With RPBE//rev-vdW-DF2, we obtain for the reaction CH3OH* → CH2OH* + H* on Rh(211) precovered with 1.7 (Cp) per nm² (1.78 nm² cell) (remark: the search may have missed a lower arrangement of the layer; the clean surface's cell may differ in width) a change in transition-state energy from the clean surface, with both energies relative to the gas of 0.24 eV. With RPBE//rev-vdW-DF2, we obtain for the reaction Ru(PhEt)* → Ru(cyclo[C(CH2CH2)CHCHCHCHCH])* + H* on Ru(10-15) precovered with 13.3 O per nm² (1.35 nm² cell, PhEt: ethylbenzene) (remark: the surface itself rearranges; the search may have missed a lower arrangement of the layer; it binds differently on the clean surface) a change in transition-state energy from the clean surface, with both energies relative to the gas of 3.48 eV.